crystal  system  theory  remark  binding energy Eb of the fluorine 1s level with respect to the vacuum level of the surface without adsorbates (calibrated to one measured line) [eV]
clean m-HfO2(001)  F atom (bonded to C; F-C 1.32 Å; one of 2 alike) of intact adsorbed hexafluoroacetylacetone (enol), coverage 0.95 per nm²  r2SCAN ΔSCF on r2SCAN+rVV10 geometries  its lab check passed, but had no case like this; the surface is metastable, as it has a lower form; at best metastable, as a reacted form is lower; a bond of the surface opens  694.29